| compound | space group | system | theory | remark | result |
|---|---|---|---|---|---|
| MgZnSe2 | No. 115 | Ni_Zn defect, an ordered alloy | r2SCAN+rVV10 with HSE06 band edges | such peaks were too low in GaN; this method missed its lab check on levels | emission peak energy for radiative hole capture in charge state -1 2.06 eV |
| hydrolysis of the Si–N bond in the silicon nitride cluster model Si(NH2)3-NH2 by water in aqueous solution | - | 2 further explicit waters, in pure water, associative path | B3LYP-D4/C-PCM | this method missed its lab check; ωB97M-V's Si-N barriers are far below those from measured etch rates | free energy rise between the two structures that determine the ωB97M-V barrier (25 °C) 79.7 kJ/mol |
| amorphous 3:2:1 indium-gallium-zinc oxide | - | O atom (bonded to 2 In and 1 Ga at 1.81 to 2.16 Å), defect-free, quenched sample 3 | HSE06 on r2SCAN geometries | such values missed their lab check; a learned potential made the glass | ¹⁷O C_Q 5.60 MHz |
| wurtzite BeO | No. 186 | interstitial Hf (Hf_i) diffusion, path: the lowest for long-range travel within one plane, charge +4 | PBEsol | a rival form or path lies close; not checked against measurements | lowest principal value of the elastic dipole difference, saddle point minus orientation-averaged ground state (positive = expansive) -15.7 eV; middle eigenvalue of ΔP = P_saddle − ⟨P_ground state⟩, with ⟨ ⟩ the average over orientations (positive for lattice expansion) 0.9 eV; largest eigenvalue of ΔPij = Pij(saddle) − ⟨Pij(ground state)⟩ averaged over orientations (positive for lattice expansion) 20.1 eV |
| bare anatase TiO2(001) | - | recoil ejection of O from the surface, kick along the outward normal to the O atom, which has 2 O-Ti bonds to the surface and lies 0.01 Å below the highest atom, 1.28 nm² cell at 0 K, one trajectory after a recoil of 10.17 eV | r2SCAN molecular dynamics | - | restoring force on O at 4.93 fs 3.38 eV/Å; restoring force on O at 10.32 fs 5.08 eV/Å; restoring force on O at 15.59 fs 4.93 eV/Å; restoring force on O at 23.34 fs 2.32 eV/Å; restoring force on O at 32.7 fs 1.72 eV/Å; restoring force on O at 43.88 fs 1.05 eV/Å |
| amorphous oxide of In and Zn in the atomic ratio 2:1 | - | O atom (bonded to 3 In and 1 Zn; 2.79 Å from the defect) at an O vacancy (charge +2; the missing O was bonded to 4 In; nearest metals In at 2.1 Å, In at 2.3 Å, In at 2.5 Å, In at 2.6 Å and In at 3.3 Å) | r2SCAN | not checked against measurements; a learned potential made the glass; without the cell's charged background, about 0.2 eV higher per unit of positive charge; with the core hole its sign may differ | initial-state contribution to the O 1s binding energy shift from the average over O atoms in the defect-free film 0.25 eV; initial-state ΔBE(O 1s) vs. the same atom without the defect 0.40 eV |
| MgO | Fm-3m | interstitial Al, in the lowest form on its migration path | PBEsol | not checked against measurements | lowest principal elastic dipole moment at charge +1 and EF = Ev (positive sign: defect expands the lattice) 23.6 eV; median eigenvalue of Pij for q = +1 and EF = Ev (positive = lattice expansion) 23.6 eV; largest eigenvalue of the defect force-dipole tensor at charge +1, with the Fermi level at the valence band edge (positive when the defect expands the lattice) 40.7 eV |
| alpha-alumina | - | Bi at the Al position, charge +2 | r2SCAN + T-matrix | not checked against measurements; the defect's scattering is probably a little low; a charged defect's resonance can depend on the cell's size | lowest resonance frequency of phonon scattering from scattering phase shifts, sharp and broad resonances alike 3.5 THz |
| ScAl7N8 | Cm | interstitial Au, an ordered alloy | r2SCAN | - | nearest-neighbour Au–N distance, charge state +3 2.15 Å; nearest-neighbour Au–N distance, charge state +1 1.96 Å; nearest-neighbour Au–N distance, charge state -1 2.15 Å; nearest-neighbour Au–N distance, charge state -2 2.15 Å |
| zircon-type HfSiO4 | - | Al_Si-F_O pair, charge +1, spin 1/2, about C1 symmetry, nucleus: Si with 4 O at 1.63 Å, 3.28 Å from the atom with the most spin | HSE06 | the isotropic part lacks core polarization | ²⁹Si a_iso 2.27 MHz; anisotropic part b of the silicon-29 hyperfine interaction (where A∥ = a + 2b) -0.33 MHz |
| amorphous oxide of In and Zn in the atomic ratio 1:2 | - | Zn atom (bonded to 4 O at 1.87 to 2.09 Å), defect-free, quenched sample 5 | r2SCAN | such values missed their lab check; a learned potential made the glass | C_Q (e²qQ/h) of ⁶⁷Zn -23.2 MHz; EFG asymmetry parameter η 0.62 |
| gaseous Rh(HCOO)F5 | - | - | ωB97X-D3(BJ) | a species has a lower, rearranged form | molecular dipole moment 6.08 D |